Simulation summary

| Formula | Symmetry | Case | Functional | Remark | Result |
|---|---|---|---|---|---|
| AgNi₂AlO₄ (silver nickel aluminum oxide) | I4̄2m | - | HSE03 | - | maximum local spin moment 1.701 Bohr magnetons |
| BVO₄ | I4̄ | - | DFT-PBEsol | - | ΔEf -2.39 eV/atom |
| CuFeS₂ (copper iron sulfide) | C2 | - | DFT-r2SCAN | - | density of states N(E) averaged over approximately EF ± 0.4 eV 0.817 states/eV per atom |
| La2FeAlO6 | I4/m | +3% biaxial strain in the (001) plane | DFT-HSE06 | not the ground state | direction-averaged in-plane stress σip (positive for tension) 8.292 GPa |
| SrBaGe₄As₄ | P2/m | - | r²SCAN+rVV10+SOC | - | atomic volume 24.5 A^3/atom |
| Ca2Rh3Zn | R-3m | - | rVV10 | - | atomic volume 18.4 A^3/atom |
| K₂Li₂SnSe₄ (potassium lithium tin selenide) | C2/m | - | DFT-HSE06 | without LO-TO splitting | highest-frequency Γ mode without LO–TO splitting 427 cm⁻¹ |
| MoTi₅CN₅ | P3m1 | - | r²SCAN+D3(BJ)-ATM | - | ΔEf -1.57 eV/atom |